First-principles data

* NiCuAl2 [P4/mmm]: GGA-PBE density of states within about 0.2 eV of the Fermi level 0.235 states/eV per atom, shear modulus (Hill average) 62.41 GPa, Young's modulus (Hill average) 162.8 GPa, elastic constant C11 178.6 GPa, elastic constant C12 120.1 GPa, elastic constant C13 119.8 GPa
* InCuSn2 [Pmma]: GGA-PBE density of states within about 0.2 eV of the Fermi level 0.406 states/eV per atom
* Ag3Cu4Al3 [P3m1]: WC (remark: doubtful) density of states within about 0.2 eV of the Fermi level 0.215 states/eV per atom
* CuBr2 [P4/mmm]: LDA (remark: doubtful) density of states within about 0.2 eV of the Fermi level 0.615 states/eV per atom
* NbW3 [P4/mmm, tetragonal], +4.5% [100]/[001] shear strain: LDA density of states within about 0.2 eV of the Fermi level 0.387 states/eV per atom, mean Fermi velocity 8.154 10⁵ m/s, energy relative to the unstrained cell 12.29 meV/atom, shear stress 5.376 GPa
* ThGeSe [I4/mmm, tetragonal]: LDA (remark: doubtful) density of states within about 0.2 eV of the Fermi level 0.213 states/eV per atom
* Mn3Co3GaPb [P4mm], on the lattice of Mn3Co3GaGe: LDA density of states within about 0.2 eV of the Fermi level 1.019 states/eV per atom, spin polarisation near the Fermi level -7.13 %, largest spin moment on one atom 2.833 μB
* V6GeSi [Pm-3, cubic], ε_[001] = -0.5%, uniaxial: GGA-PBE density of states within about 0.2 eV of the Fermi level 1.413 states/eV per atom, energy relative to the unstrained cell 0.154 meV/atom, uniaxial stress, positive in tension -0.923 GPa
* CoPtSi2 [P2_1, monoclinic], +0.75% (010) biaxial strain: GGA-PBEsol density of states within about 0.2 eV of the Fermi level 0.400 states/eV per atom, energy relative to the unstrained cell 0.776 meV/atom, mean in-plane stress, positive in tension 1.385 GPa
* ZrWAlC [P-6m2, hexagonal], at a pressure of 8 GPa: r²SCAN density of states within about 0.2 eV of the Fermi level 0.546 states/eV per atom
* Ti2NbN3 [P-3m1], on the lattice of Zr2NbN3: rSCAN density of states within about 0.2 eV of the Fermi level 0.555 states/eV per atom
* Pd2SiGe [P2_1, monoclinic], ε_[010] = -1%, uniaxial: GGA-PBEsol (remark: doubtful: it relaxed to a cell whose proportions differ from the given one's by over 8%) density of states within about 0.2 eV of the Fermi level 0.302 states/eV per atom, energy relative to the unstrained cell 0.678 meV/atom, uniaxial stress, positive in tension -1.414 GPa
* GeTiCSn [Pmm2, orthorhombic], at the lattice parameters of GeSiCSn: LAK density of states within about 0.2 eV of the Fermi level 0.367 states/eV per atom, mean Fermi velocity 6.287 10⁵ m/s
* GeSiCSn [R3m, rhombohedral], ε_[0001] = +2%, uniaxial: LDA density of states within about 0.2 eV of the Fermi level 0.050 states/eV per atom, energy relative to the unstrained cell 5.006 meV/atom, uniaxial stress, positive in tension 4.413 GPa
* Ni4GeSi3 [Amm2, orthorhombic]: MS2 density of states within about 0.2 eV of the Fermi level 0.276 states/eV per atom
* AgCo [P3m1, trigonal]: GGA-PBEsol density of states within about 0.2 eV of the Fermi level 0.586 states/eV per atom, mean Fermi velocity 4.673 10⁵ m/s, spin polarisation near the Fermi level -48.32 %, largest spin moment on one atom 1.694 μB
* CaS3 [Pmm2]: GGA-PBEsol (remark: doubtful) density of states within about 0.2 eV of the Fermi level 0.159 states/eV per atom
* K [Im-3m, cubic]: revPBE density of states within about 0.2 eV of the Fermi level 0.718 states/eV per atom, mean Fermi velocity 8.491 10⁵ m/s
* Na6CS [P-6m2, hexagonal]: GGA-PBE density of states within about 0.2 eV of the Fermi level 0.223 states/eV per atom
* Co3GaN [Pm-3m]: AM05 density of states within about 0.2 eV of the Fermi level 0.775 states/eV per atom, spin polarisation near the Fermi level -18.39 %, largest spin moment on one atom 0.716 μB
* VWMoSi6 [Fmm2, orthorhombic]: PBE+SOC density of states within about 0.2 eV of the Fermi level 0.332 states/eV per atom
* Hf2CSi [Pmmn, orthorhombic], at a pressure of 12 GPa: r2SCAN+SOC density of states within about 0.2 eV of the Fermi level 0.202 states/eV per atom
* cubic SrVO3 [Pm-3m], +1% biaxial strain in the (111) plane: r²SCAN (remark: doubtful: the average over energy may be far from the value at the Fermi level itself, and can even change the other way) density of states within about 0.2 eV of the Fermi level 0.283 states/eV per atom, spin polarisation near the Fermi level 91.50 %
* Nb5CN4 [R-3m, rhombohedral], at a pressure of 9 GPa: WC density of states within about 0.2 eV of the Fermi level 0.412 states/eV per atom